Computed values

Mn3Co2Si3 (space group P63/mcm) by r2SCAN meta-GGA => magnetization M 1.29 μB per atom
B2 WTa by DFT (PBEsol) => magnetization M 0.00 μB per atom
perovskite CoKF3 (space group #221) by r2SCAN meta-GGA => magnetization M 0.00 μB per atom
Mo2Ag6O7ClF3 (space group #156) by r2SCAN meta-GGA => magnetization M 0.00 μB per atom